Calculated properties

InGaZnO4 quenched into the amorphous state at 3 K ps⁻¹, In atom (bonded to 6 O and 1 H; to 7 O without the defect; 2.03 Å from the defect) at an O vacancy holding two H (charge 0; as two H on metals; the missing O was bonded to 3 In and 1 Zn; nearest metals Zn at 1.9 Å, In at 2.2 Å, In at 2.2 Å, In at 2.3 Å and Ga at 3.1 Å) by HSE06 on r²SCAN geometries (remark: such values missed their lab check, which had only other elements; a learned potential made the glass) → QCC C_Q for In-115 70 MHz